Computed values

[DFT (r2SCAN)] Sr₆Mg₂In [Fmmm, #69]: volume scaling exponent of the magnetic moment = 2.44, bulk modulus = 17.7 GPa